* Ta5WNb2 [No. 44]: MACE-MPA-0 (machine-learned potential) formation energy from the elements 0.0 eV per atom
* SnBi2Cu2O4SeS [No. 63]: r2SCAN+rVV10 (remark: doubtful: it includes the strain energy of another functional's geometry) formation energy from the elements -1.1 eV per atom
* Al5RhNiCo2Ru [No. 38]: MACE-MPA-0 (machine-learned potential) formation energy from the elements -0.7 eV per atom
* ZrNbSe2Te2 [P-3m1]: OFR2 (remark: doubtful: it includes the strain energy of another functional's geometry) formation energy from the elements -0.9 eV per atom